First-principles data

crystal  space group  case  theory  remark  result
otherwise H-covered Si(001)-2×1 with unrebonded SB steps  -  reaction SiHCl3(g) → SiHCl2* + Cl* (dissociative adsorption) at two neighbouring atoms of a step's edge (bare Si and bare Si), 4.73 nm² cell  transition-state theory on HSE06-D3(BJ)//r2SCAN+rVV10  r2SCAN+rVV10 missed its lab check on barriers; a higher saddle may lie on the way; a spin crossing wasn't calculated  log10 k_ads→TS (k in s⁻¹) at 800 °C 9.1; log10 k_ads→TS (k in s⁻¹) at 1000 °C 9.6
isolated neutral Sb–La diatomic system  -  lowest-energy state found, with respect to the isolated atoms  scalar-relativistic LDA  not checked against measurements  V(r = 0.8 Å) 761.9 eV; V(r = 0.9 Å) 484.4 eV; V(r = 1 Å) 312.8 eV; V(r = 1.1 Å) 207.5 eV; V(r = 1.2 Å) 141.5 eV; V(r = 1.3 Å) 97.90 eV
amorphous HfO2 with 6.7 OH/nm²  -  (cyclopentadienyl)trimethoxohafnium adsorbed on a full inhibitor layer of bis(dimethylamino)dimethylsilane (bound by SiMe2(NMe2)2 + H* → SiC4H12N* + C2H7N; 1.7 per nm²), less one molecule per cell,, A = 1.19 nm², P = 10 Pa  transition-state theory on r2SCAN+rVV10  not checked against measurements; one patch of a glass that a learned potential made; with estimated vibrations  log10 of the equilibrium fractional coverage by the intact molecule at 250 °C, ignoring reactions -0.9
SiH3⁺ + Co(CO)2 + 2e⁻ fragmentation channel of gas-phase Co(SiH3)(CO)2 under electron impact  -  -  PBE0-D3(BJ)//ωB97X-D3(BJ)  not checked against measurements; the double hybrid and the other functionals disagree; a ground state's spin is unsure  minimum energy thermochemically required for the reaction at 0 K 10.14 eV
a free-standing (112) film of 6 cation layers cut from anatase (I41/amd) TiO2  -  with 2 H2O taken up on each face per 29 Å² cell  r2SCAN+rVV10  not checked against measurements  surface stress along the 5.34 Å cell edge (tensile positive) 0.04 N/m; τ⊥ (surface stress normal to the 5.34 Å cell edge, tension positive) 0.58 N/m; unsigned shear surface stress along the cell's 5.34 Å side 0.00 N/m
α-cristobalite SiO2(101) with 4.9 Q³ silanols/nm²  -  N atom (in a molecule with no bond to the surface; bonded to H and 2 C; donating an H bond to O) of intact adsorbed imidazole, adsorbed at an areal density of 0.61/nm²  HSE06 ΔSCF on r2SCAN+rVV10 geometries  not checked against measurements  core-level N 1s binding-energy shift (relative to N bonded to H and 2 C in gaseous imidazole) -0.48 eV
ruthenium (Ru)  P63/mmc  freestanding 1.71 nm thick membrane with (0001) surface orientation, made, slab of 8 atomic layers, ordered H adlayer (7.9 atoms/nm²) on the top surface  r2SCAN  -  relaxed interlayer distance between layers 1 and 2 from the top 2.081 Å; relaxed interlayer distance between layers 2 and 3 from the top 2.131 Å; relaxed interlayer distance between layers 3 and 4 from the top 2.145 Å
indium gallium zinc oxide (ZnInGaO4)  R3m  antimony on the zinc site, orientationally averaged, ordered configuration, 1×10²⁰ cm⁻³ defects in the +1 charge state, without scattering by free carriers  r2SCAN + T-matrix and Boltzmann transport  this method missed its lab check on dopants that give free carriers; the defect's scattering is probably a little low; the real, disordered material conducts heat much less well  phonon thermal conductivity at 300 K with defect-induced force-constant changes but no mass difference 12.9 W m⁻¹ K⁻¹
SiBrI2 on the Si-terminated (021) facet of TiSi2 in the C49 structure (axis convention a < c < b)  -  -  r2SCAN+rVV10//rev-vdW-DF2  the same calculation in rev-vdW-DF2 missed its lab check; the surface itself rearranges; an adsorbate has partly split; some starts fell apart, so it may be short-lived  formation energy with HBr(g), SiH4(g), HI(g) and H2(g) as reference species -3.53 eV
Pca2₁ Hf0.5Zr0.5O2 with 6.25% Gd on cation sites, compensated by vacancies on 1.56% of O sites  -  (001) film, -2% biaxial strain, one Hf15Zr15Gd2O63 SQS  r2SCAN+rVV10  -  cell volume normalised by the number of cation sites 33.05 Å^3; average anion off-centering along the polar direction, relative to the fluorite sites 0.287 Å; mean of the two in-plane normal stresses (positive in tension) -9.6 GPa
SiH3(NEt2) adsorbed on fluorinated α-Al2O3(0001), with 15.3 bridging F per nm²  -  0.73 intact molecules per nm²  r2SCAN+rVV10  -  total Bader charge summed over the adsorbate atoms, net of nuclear charge 0.04 e; shift in the local vacuum level above the surface upon adsorption -0.06 eV
clean AlN (10-10)  -  reaction In(CH3)3(g) → In(CH3)2* + CH3* (dissociative adsorption; In(CH3)2 goes to the N atom and CH3 to the Al atom) at two top atoms that surface each other across a trough (bare Al and bare N), surface supercell of 1.23 nm²  r2SCAN+rVV10  this method missed its lab check on barriers; no saddle was found; the barrier from the intact adsorbed state is unknown  activation barrier relative to the start of the reaction pathway 0.00 eV
CHCNH2* dissociation to CCNH2* + H* at the (0001) surface of cobalt  -  -  rev-vdW-DF2  not checked against measurements  ΔE of reaction with adsorbates at infinite separation 0.22 eV
the gas-phase protolysis MoF6 + CH3CH(CH3)OH → Mo(CH3CH(CH3)O)F5 + HF  -  -  transition-state theory with Eckart tunneling on ωB97M-V//ωB97X-D3(BJ)  this method missed its lab check on rates  log10 rate constant (cm3 molecule-1 s-1, 100 °C, high-P limit) -20.9; log10 rate constant (cm3 molecule-1 s-1, 200 °C, high-P limit) -19.7; log10 rate constant (cm3 molecule-1 s-1, 300 °C, high-P limit) -19.0; log10 rate constant (cm3 molecule-1 s-1, 400 °C, high-P limit) -18.4
amorphous multicomponent oxide with In, Ga and Zn cations in a mole ratio of 1:1:2  -  Zn atom (bonded to 5 O at 1.95 to 2.44 Å), pristine, quenched model 1  LAK on r2SCAN geometries  such values missed their lab check; a learned potential made the glass  ⁶⁷Zn quadrupole coupling C_Q (eQV_zz/h) -20.6 MHz
MoCl5* → MoCl4* + Cl* on Mo(110) precovered with 5.3 NH/nm²  -  A = 1.12 nm²  harmonic transition-state theory on rev-vdW-DF2  this method missed its lab check on clean surfaces' barriers; the layer rearranges into a higher form than its reference, and a lower one may exist; may be too fast, as any rise to the separated fragments isn't counted; further bonds break past the saddle  log10 of the reactive sticking coefficient at 300 °C, neglecting site blocking by the layer 0.0
CH2C(CH2)NH2* on Cu(111)  -  -  r2SCAN+rVV10//rev-vdW-DF2  the same calculation in rev-vdW-DF2 missed its lab check  formation energy (gas-phase references: CH4, NH3, H2) 3.04 eV
diamond-cubic germanium  Fd-3m  hydrogen interstitial next to substitutional phosphorus, at the measured lattice, charge 0, atom: Ge with 1 H at 1.60 Å, 3 Ge at 2.42 Å and 1 P at 3.11 Å, 1.6 Å from the defect  HSE06 ΔSCF on r2SCAN geometries  such values missed their lab check; one k-point can split like atoms by about 0.3 eV  Ge 2p XPS chemical shift relative to the defect-free host -0.24 eV
amorphous oxide of In and Zn in the atomic ratio 2:1  -  In atom (bonded to 5 O; 2.58 Å from the defect) at an O vacancy (charge +2; the missing O was bonded to 4 In; nearest metals In at 2.0 Å, In at 2.1 Å, In at 2.3 Å, In at 2.6 Å and In at 3.4 Å)  r2SCAN  such values missed their lab check, which had only other elements; a learned potential made the glass; the sign means little, as η is near 1  C_Q(¹¹⁵In) -164 MHz; EFG tensor asymmetry 0.93
V_O–NH complex near the a-SiO2/a-InGaZnO4 interface (model 2)  -  3.2 angstroms inside the InGaZnO4 (amorphous) from interface 1  TASK  one site in one model; shallow levels aren't counted; the passivant doesn't stay bonded at the defect  thermodynamically stable charge state for all Fermi levels in the gap of amorphous InGaZnO4 0.00 e
zincblende Al0.83Sc0.17N with 2.08% Gd cation substitution  -  cell and ions relaxed to zero stress, single Al39Sc8GdN48 SQS cell  HSE06 on r2SCAN+rVV10 geometries  not checked against measurements; 4f levels left out  VBM position with the wurtzite VBM as zero, anion-aligned 0.09 eV; shift of the conduction band minimum from its wurtzite-phase value, referenced to the anions -0.92 eV